First-principles data

According to r2SCAN meta-GGA, Mo5Ti (#12) has a mean Bader atomic volume of titanium of 9.8 Å3 and a mean Bader atomic volume of molybdenum of 16.7 Å3.